amorphous InGaZnO4 (cooled at 270 K/ps), O atom (bonded to 2 In and 1 Ga; 2.99 Å from the defect) at interstitial H (charge -1; as H on metal; nearest metals In at 1.9 Å, In at 1.9 Å, Zn at 2.9 Å, Ga at 3.1 Å and Zn at 3.7 Å) | DFT (r2SCAN) (remark: not checked against measurements; a learned potential made the glass; usually not the lowest form at this charge; without the cell's charged background, about 0.2 eV higher per unit of positive charge; with the core hole its sign may differ) | O 1s BE shift (initial state only) vs. mean O BE of the defect-free film 0.04 eV | initial-state O 1s core-level binding energy shift relative to the same atom in the defect-free structure -0.17 eV
bare Mo(110), reaction NH3 → NH2* + H*, 1.12 nm² cell | rev-vdW-DF2//r²SCAN+rVV10 (remark: not checked against measurements) | ΔEr for forming the adsorbed products from the non-interacting reactants, with the surface annealed -1.98 eV
amorphous In-Ga-Zn oxide (In:Ga:Zn = 2:3:1), In atom (with a share of the trapped electrons; neighbours O at 2.13, 2.19, 2.21 and 2.34 Å; nearest metal Ga at 2.72 Å; 2.93 Å from the defect) at interstitial H (charge -1; as a hydroxyl; nearest metals Zn at 2.4 Å, In at 2.5 Å, In at 2.5 Å, In at 2.6 Å and In at 2.9 Å) | DFT (r2SCAN) (remark: such values missed their lab check, which had only other elements; a learned potential made the glass; metals trap two of the electrons, and in HSE06 such forms are almost never as stable as charge +1; includes a lasting rearrangement of the glass) | ¹¹⁵In quadrupole coupling C_Q (eQV_zz/h) 231 MHz | asymmetry ηQ of the quadrupole coupling tensor 0.50
clean Ru(0001) compared with amorphous HfO2 with an OH density of 6.7 nm⁻², initial uptake of tricarbonyl(trimethylenemethane)ruthenium after the inhibitor bis(dimethylamino)dimethylsilane (100 Pa; a layer with a one-molecule gap in each cell wherever it stays), precursor partial pressure 10 Pa | transition-state theory on rev-vdW-DF2//r²SCAN+rVV10 (no better than guessing on published processes) (remark: this method missed its lab check on sticking probabilities; first steps on ideal surfaces, not a film's selectivity; one patch of a glass that a learned potential made; the limits are for a further step that takes 1 s or no time; this approach missed its lab check on selectivity; uptake on HfO2 is rough; uptake on Ru(0001) may be too high) | minimum log10 ratio of the uptake rate on Ru(0001) to that on HfO2 at 150 °C 15.7 | minimum log10 ratio of the uptake rate on Ru(0001) to that on HfO2 at 250 °C 13.7 | upper limit of the common logarithm of the uptake rate on Ru(0001) divided by that on HfO2, 150 °C 17.0 | upper limit of the common logarithm of the uptake rate on Ru(0001) divided by that on HfO2, 250 °C 15.0
amorphous In-Zn-O with In:Zn = 1:2, In atom (with a share of the trapped electrons; neighbours O at 2.18, 2.20, 2.26 and 2.36 Å; nearest metal Zn at 2.68 Å; 3.21 Å from the defect) at interstitial H (charge -1; as a hydroxyl; nearest metals Zn at 2.5 Å, Zn at 2.5 Å, Zn at 2.7 Å, In at 2.9 Å and Zn at 3.1 Å) | DFT (r2SCAN) (remark: a learned potential made the glass; it may ionize in a larger cell; metals trap two of the electrons, and in HSE06 such forms are almost never as stable as charge +1; includes a lasting rearrangement of the glass) | sphere-projected s population difference for the same atom (defective minus defect-free) 0.17
sapphire (Al2O3), copper substituting for aluminum, charge -1, spin 1/2, about C1 symmetry, nucleus: Al with 6 O at 1.84 to 2.00 Å, 2.77 Å from the atom with the most spin | hybrid DFT (HSE06) (remark: the isotropic part lacks core polarization) | isotropic component of the aluminum-27 hyperfine interaction -2.75 MHz | ²⁷Al anisotropic hyperfine constant b (A∥ = a + 2b) 0.81 MHz
OH-terminated amorphous SiO2 (4.1 OH nm⁻²), reaction [C4H10O2Si]H* + MoO2Cl2 → [C4H10O2Si]MoO2Cl* + HCl at a full inhibitor layer of butyltrihydroxysilane (bound by Si(nBu)(OH)3 + H* → SiC4H11O2* + H2O; 2.8 per nm²), less one molecule per cell,, cell footprint 1.45 nm² | optB88-vdW//r²SCAN+rVV10 (remark: not checked against measurements; one patch of a glass that a learned potential made; the separated products may be too high; the slab has a lower form) | E(separated products) − E(separated reactants) -0.34 eV
RhO(acac) adsorbed on Rh(111), acac: acetylacetonate | r²SCAN+rVV10//rev-vdW-DF2 (remark: the same calculation in rev-vdW-DF2 missed its lab check; the slab's lower magnetic state isn't used) | formation energy w.r.t. Rh(s) + CH4(g) + H2O(g) + H2(g) 5.80 eV
monoclinic HfO2, manganese substituting for hafnium, charge 0, spin 3/2, about C1 symmetry, nucleus: O with 1 Mn at 1.93 Å and 2 Hf at 2.14 to 2.19 Å, 1.93 Å from the atom with the most spin | r²SCAN on HSE06 geometries (remark: in a test radical the isotropic part was over 25% off the all-electron value) | ¹⁷O hyperfine coupling (Axx + Ayy + Azz)/3 -0.30 MHz | uniaxial hyperfine constant b of the oxygen-17 nucleus (A∥ = a + 2b) 3.95 MHz
amorphous Si3N4 with 4.3 NH2 and 4.3 NH per nm², reaction N-H* + Hf(NMe2)4 → N-Hf(NMe2)3* + HNMe2 (Hf(NMe2)4 = tetrakis(dimethylamido)hafnium) at a full inhibitor layer of butylamine (bound by BuNH2 → C4H11N*; 1.7 per nm²), less one molecule per cell,, 1.16 nm² cell, gas at 10 Pa | transition-state theory on optB88-vdW//r²SCAN+rVV10 (remark: not checked against measurements; its edge-sharing tetrahedra may be unusually reactive; one patch of a glass that a learned potential made; the slab has a lower form; with estimated vibrations) | Arrhenius activation energy referenced to the adsorbed state at 250 °C 0.38 eV | log k (base 10, k in s⁻¹) for the surface reaction from the adsorbed state at 250 °C 9.4 | log10 of the fraction of impinging molecules that react at 250 °C -0.1
bare W(110), reaction [C6H5N]H* + HfCp2Me2 → [C6H5N]Hf(C5H5)2Me* + CH4 (HfCp2Me2 = bis(cyclopentadienyl)dimethylhafnium) at a full inhibitor layer of aniline (bound by aniline → C6H6N* + ½ H2; 2.0 per nm²), 1.48 nm² cell, gas at 10 Pa | transition-state theory on rev-vdW-DF2//r²SCAN+rVV10 (remark: not checked against measurements; with estimated vibrations) | log10(r_net / s⁻¹) per site at 150 °C, competing reactions neglected -2.8 | log10(r_net / s⁻¹) per site at 250 °C, competing reactions neglected -3.0 | log10(r_net / s⁻¹) per site at 350 °C, competing reactions neglected -3.2
dissociation of adsorbed Ru(CH3NC(CH3)NCH2) into Ru* and CH3NC(CH3)NCH2* on Ru(0001) | harmonic transition-state theory on r²SCAN+rVV10//rev-vdW-DF2 (remark: the same calculation in rev-vdW-DF2 missed its lab check on barriers) | decadic logarithm of the forward rate coefficient in s⁻¹ at 200 °C 6.5 | decadic logarithm of the forward rate coefficient in s⁻¹ at 300 °C 7.6 | decadic logarithm of the forward rate coefficient in s⁻¹ at 400 °C 8.3 | log10 of the reverse rate constant in s⁻¹ at 300 °C, per site at unit coverages 6.1
the gas-phase dissociative electron attachment e⁻ + B(OEt) → B⁻ + OEt | PBE0-D3(BJ)//ωB97X-D3(BJ) (remark: not checked against measurements; a structure keeps a stray imaginary mode) | thermochemical threshold at 0 K 5.62 eV
substitutional Ge at a top-layer Si site of the Si-terminated TaSi2(10-12) surface | rev-vdW-DF2 | height of the germanium atom over the uppermost atoms of the pristine surface 0.14 Å | distance of Ge from the ideal lattice position 0.14 Å | nearest Ge–Si separation 2.59 Å | nearest Ge–Ta separation 2.71 Å | net Bader charge of Ge -0.38 e | Δr_max (host atoms) 0.01 Å
H-terminated Si(001)-(2×1) apart from the reaction site, with one C atom in the nearest equivalent top-layer site not bonded to the reaction site, reaction Cl* + H* → HCl(g) (recombinative desorption) at the two atoms of one dimer (Si-Cl and Si-H), cell cross-section 2.36 nm² parallel to the surface | HSE06-D3(BJ)//r²SCAN+rVV10 with a ωB97M-V cluster correction (remark: r2SCAN+rVV10 missed its lab check on barriers; the saddle may be that of another motion) | forward activation energy 2.84 eV | reverse barrier height with respect to the products in their adsorbed state 0.00 eV | max(Ej − Ei) over all states i and later states j of the reaction path, including the desorbed state 3.10 eV
bare Cu(111), reaction MoCl5 → MoCl4* + Cl* at a full inhibitor layer of acetic acid (bound by AcOH → C2H3O2* + ½ H2; 6.7 per nm²), 1.48 nm² cell, gas at 10 Pa | transition-state theory on optB88-vdW//r²SCAN+rVV10 (remark: not checked against measurements; the adsorbed precursor is ionized, so this holds only at about one per cell; the inhibitors move aside, over an unknown barrier; with estimated vibrations) | Arrhenius activation energy referenced to the adsorbed state at 400 °C 1.38 eV | log k (base 10, k in s⁻¹) for the surface reaction from the adsorbed state at 400 °C 2.0 | log10 of the gross forward rate per site in s⁻¹ at 400 °C, not corrected for the reverse reaction -3.0
gaseous Htriaz, name: 1,3-diisopropyltriazene | B2GP-PLYP-D3(BJ)//ωB97X-D3(BJ) (remark: more diffuse functions might bind the anion more; the ion is at best metastable) | adiabatic electron affinity -0.69 eV
Si [Fd-3m], in tension along [211], other stresses relaxed | DFT (r2SCAN) | length of the most stretched Si–Si bond at 0% tensile strain 2.356 Å | length of the most stretched Si–Si bond at 1% tensile strain 2.367 Å | length of the most stretched Si–Si bond at 2.5% tensile strain 2.387 Å | length of the most stretched Si–Si bond at 5% tensile strain 2.420 Å | length of the most stretched Si–Si bond at 7.5% tensile strain 2.460 Å | length of the most stretched Si–Si bond at 10% tensile strain 2.501 Å
O vacancy binding two H atoms in amorphous Ga-Zn-O (Ga:Zn = 1:1), site-averaged, Fermi level at the conduction band minimum (n-type limit), ½O2 and ½H2 references | DD-PBE0 (remark: a learned potential made the glass; not checked against measurements) | energy required to form the defect in charge state +2 5.17 eV | energy required to form the defect in charge state 0 4.06 eV
gas-phase reaction TaO(OEt)3 → TaO(OEt)2 + OEt | a collision-limit estimate on ωB97M(2)//PBE0-D3(BJ) (remark: not checked against measurements) | upper limit of log10 k∞ (k∞ in s⁻¹) at 200 °C -32.9 | upper limit of log10 k∞ (k∞ in s⁻¹) at 300 °C -23.7 | upper limit of log10 k∞ (k∞ in s⁻¹) at 400 °C -17.2
Mg + Pb system (two neutral atoms in free space), pair energy minus the sum of the isolated-atom energies, lowest state found | scalar-relativistic PBE0 (remark: not checked against measurements) | two-body interaction energy at 0.6 Å separation 829.2 eV | two-body interaction energy at 0.7 Å separation 498.6 eV | two-body interaction energy at 0.8 Å separation 315.6 eV | two-body interaction energy at 0.9 Å separation 203.3 eV
elementary step Ta(CH3O)(NH)* → Ta(CH3OH)N* on the N termination of ε-TaN(10-11) | harmonic transition-state theory on RPBE//rev-vdW-DF2 | decadic logarithm of the forward rate coefficient in s⁻¹ at 200 °C -10.7 | decadic logarithm of the forward rate coefficient in s⁻¹ at 300 °C -6.7 | decadic logarithm of the forward rate coefficient in s⁻¹ at 400 °C -3.8 | common logarithm of the rate constant of the back reaction in s⁻¹ at 300 °C 7.2
amorphous mixed oxide of indium, gallium and zinc in the atomic proportions 5:1:3, Zn atom (neighbours O at 1.87, 1.94 and 2.02 Å; nearest metal Ga at 2.63 Å; 1.96 Å from the defect) at an O vacancy (charge +1; the missing O was bonded to 2 In, 1 Ga and 1 Zn; nearest metals Ga at 1.8 Å, Zn at 2.0 Å, In at 2.5 Å, In at 3.0 Å and Ga at 3.5 Å) | LAK on r²SCAN geometries (remark: not checked against measurements; a learned potential made the glass; the isotropic part lacks core polarization; this form is never the stable one in HSE06) | a_iso(⁶⁷Zn) 121 MHz | smallest-magnitude principal component of the zinc-67 hyperfine interaction 106 MHz | ⁶⁷Zn hyperfine coupling Ayy (intermediate-magnitude principal value) 112 MHz | principal value of A(⁶⁷Zn) with the largest magnitude 145 MHz
gaseous GaCl2(NH2), name: amidodichlorogallium | ωB97X-D3(BJ) | stockholder (Hirshfeld) charge on Ga 0.54 e | q_Hirshfeld per Cl atom -0.21 e | Hirshfeld partial charge on the amido ligand -0.13 e